Calculated properties

## a-InGaZnO4 (cooling rate 270 K/ps), Zn atom (bonded to 3 O and 2 H; to 4 O without the defect; 1.83 Å from the defect) at an O vacancy holding two H (charge 0; as two H on metals; the missing O was bonded to 2 Ga and 1 Zn; nearest metals Zn at 1.8 Å, Ga at 2.0 Å, Ga at 2.2 Å, In at 3.6 Å and Zn at 3.7 Å)
r2SCAN results
remark: not checked against measurements; a learned potential made the glass; includes a lasting rearrangement of the glass; with the core hole its sign may differ
initial-state ΔBE(Zn 1s) vs. the Zn mean in the defect-free film: 1.11 eV
Zn 1s binding energy shift without final-state effects, relative to the same atom in the absence of the defect: 0.73 eV